Y₂AuO₂ [I4/mmm]
functional: r²SCAN
remark: without LO-TO splitting
highest Γ-point phonon frequency: 539 cm-1

Ti₂Rh [Fd-3m]
functional: PBEsol
remark: without LO-TO splitting
highest Γ-point phonon frequency: 451 cm-1

rock salt TiC, +1.5% strain along the [001] axis, no transverse cell relaxation
functional: PBEsol
remark: without LO-TO splitting
highest Γ-point phonon frequency: 537 cm-1

Pt₃Te₅Se [R3]
functional: r2SCAN+D3(BJ)
remark: without LO-TO splitting
highest Γ-point phonon frequency: 179 cm-1

Sr₂Ag₂PAs [P-6m2], pressure: 1 GPa
functional: HSE06
remark: without LO-TO splitting
highest Γ-point phonon frequency: 225 cm-1

YAgS₂ [P2₁2₁2₁], using the YAgSe₂ cell parameters
functional: HSE06
remark: doubtful; without LO-TO splitting
highest Γ-point phonon frequency: 323 cm-1

MgAg₂SnTe₄ [I-4], ε_[100] = +1.2%, uniaxial
functional: HSE06
remark: without LO-TO splitting
highest Γ-point phonon frequency: 246 cm-1

AsOF [Pna2₁], ε_[001] = +2%, uniaxial
functional: r2SCAN+D3(BJ)
remark: without LO-TO splitting
highest Γ-point phonon frequency: 807 cm-1

Pb₅S₄Te [R-3m], biaxial ε∥ = -2%, (11-20) plane
functional: PET-OMat-S (machine-learned potential)
remark: without LO-TO splitting
highest Γ-point phonon frequency: 226 cm-1

Li6AgAuO2 [P-6m2]
functional: PBEsol
remark: without LO-TO splitting
highest Γ-point phonon frequency: 691 cm-1

Ru₂AlCu [R-3m], using the Ru₂NiCu cell parameters
functional: PBEsol
remark: without LO-TO splitting
highest Γ-point phonon frequency: 396 cm-1

ilmenite-type ZnSiO₃, ε_[1-100] = -0.75%, uniaxial
functional: MACE-MPA-0 (machine-learned potential)
remark: without LO-TO splitting
highest Γ-point phonon frequency: 752 cm-1

LiSnGaF6 [P312]
functional: r²SCAN
remark: without LO-TO splitting
highest Γ-point phonon frequency: 533 cm-1

BaCa₂LaNi [P4/mmm]
functional: PBEsol
remark: without LO-TO splitting
highest Γ-point phonon frequency: 188 cm-1

MgZnAl [P-62m]
functional: HSE06
remark: without LO-TO splitting
highest Γ-point phonon frequency: 290 cm-1

Mg2In3GaO8 [R-3m], -1.2% biaxial strain in the (11-20) plane
functional: r²SCAN
remark: without LO-TO splitting
highest Γ-point phonon frequency: 641 cm-1

SnGe3O4 [Pm]
functional: rVV10
remark: without LO-TO splitting
highest Γ-point phonon frequency: 616 cm-1

Cd₃HgS₂Te₂ [P3m1], pressure: 6 GPa
functional: LDA
remark: without LO-TO splitting
highest Γ-point phonon frequency: 315 cm-1

Ca₂MgNSb [P4/mmm]
functional: SevenNet-0 (machine-learned potential)
remark: without LO-TO splitting
highest Γ-point phonon frequency: 389 cm-1

Y₃AsTe₂ [P-3m1], +1.5% (0001) biaxial strain, out-of-plane dimension fixed
functional: r²SCAN
remark: without LO-TO splitting
highest Γ-point phonon frequency: 197 cm-1

InGaAs₂ [Cm], biaxial ε∥ = +1.5%, (001) plane
functional: SG4
remark: without LO-TO splitting
highest Γ-point phonon frequency: 246 cm-1

NiPdAg₂O₄ [P2/m], biaxial ε∥ = +1%, (001) plane
functional: PBEsol
remark: without LO-TO splitting
highest Γ-point phonon frequency: 624 cm-1

Pd₂CuIn [P4/mmm]
functional: PBEsol
remark: without LO-TO splitting
highest Γ-point phonon frequency: 212 cm-1

YMgZnAl [F-43m], pressure: 1.5 GPa
functional: MACE-MPA-0 (machine-learned potential)
remark: without LO-TO splitting
highest Γ-point phonon frequency: 248 cm-1